Simulation summary

Task: estimate the scattering in proportion to the density of states in r2SCAN with spin-orbit coupling result for CaAuAs (F-43m) (temperature: 300).
Answer: S (undoped, T = 300 K, τ⁻¹ ∝ DOS) 42 uV/K

Q: What does scattering in proportion to the density of states in PBEsol with spin-orbit coupling give for CaTbBiTe (P4/mmm) (temperature: 300)?
A: The S (undoped, T = 300 K, τ⁻¹ ∝ DOS) is -28 uV/K.

Q: What does scattering in proportion to the density of states in r2SCAN with spin-orbit coupling give for TiRuRhIn (R-3m) (temperature: 300)?
A: The S (undoped, T = 300 K, τ⁻¹ ∝ DOS) is 29 uV/K.

Task: estimate the scattering in proportion to the density of states in r2SCAN with spin-orbit coupling result for AgBiTe2 (silver bismuth ditelluride) (R-3m) (temperature: 300).
Answer: S (undoped, T = 300 K, τ⁻¹ ∝ DOS) -56 uV/K

Task: estimate the scattering in proportion to the density of states in r2SCAN with spin-orbit coupling result for CsLiCd2Bi2 (P-3m1) (temperature: 300).
Answer: S (undoped, T = 300 K, τ⁻¹ ∝ DOS) -110 uV/K

Task: estimate the scattering in proportion to the density of states in r2SCAN with spin-orbit coupling result for Sb4Te2Se (R-3m) (temperature: 300).
Answer: S (undoped, T = 300 K, τ⁻¹ ∝ DOS) 167 uV/K

Q: What does scattering in proportion to the density of states in PBEsol with spin-orbit coupling give for Li2TbGa (Fm-3m) (temperature: 300)?
A: The S (undoped, T = 300 K, τ⁻¹ ∝ DOS) is -29 uV/K.

Q: What does scattering in proportion to the density of states in PBEsol with spin-orbit coupling give for Li2TbTl (Fm-3m) (temperature: 300)?
A: The S (undoped, T = 300 K, τ⁻¹ ∝ DOS) is 9 uV/K.

Q: What does scattering in proportion to the density of states in PBEsol with spin-orbit coupling give for Li2TbIn (Fm-3m) (temperature: 300)?
A: The S (undoped, T = 300 K, τ⁻¹ ∝ DOS) is -15 uV/K.